Computed values

## a 4-atom Cu cluster on Si(100)-(2×1), with one OH and one H on each dimer, and every OH on the same side of the row, lowest form found, unreacted with the surface
r2SCAN+rVV10 results
remark: this method missed its lab check; an atom lies within the surface; rests on an intact structure that is metastable against reacting with the surface; the flat form isn't level
formation energy per metal atom (reference: bulk metal): 1.30 eV
per-atom atomisation energy of the adsorbed cluster into gas-phase atoms, leaving the clean slab: 2.84 eV
E_2 + E_2 − E_N (adsorbed clusters, N the total number of atoms): 1.05 eV

## 2 Ru atoms clustered on an α-cristobalite SiO₂(101) surface having 4.9 single surface hydroxyls (one OH per Si) per nm², lowest form found, unreacted with the surface
DFT (PBEsol) results
remark: the same calculation in r2SCAN+rVV10 missed its lab check; rests on an intact structure that is metastable against reacting with the surface; a cluster changed between flat and heaped in this method; the flat form isn't level
formation energy per metal atom (reference: bulk metal): 5.02 eV
per-atom atomisation energy of the adsorbed cluster into gas-phase atoms, leaving the clean slab: 2.74 eV